Simulation summary

A gain peak (mostly the bend of OH bonded to Hf and Si) in the infrared difference spectrum (after less before, reacting groups only, field normal to the surface, 20 cm-1 line width) of the step O-HfCl3* + H → O-HfCl2* + HCl (earlier: HfCl4 binds at O-H and loses Cl as HCl) on hydroxylated α-cristobalite SiO₂(101) (single silanols, 4.9 OH/nm²) (cell area 1.6 nm²) was studied in r²SCAN+rVV10 (remark: such values missed their lab check in r2SCAN+rVV10; the product may have lower forms), where its harmonic wavenumber equals 1103 cm-1.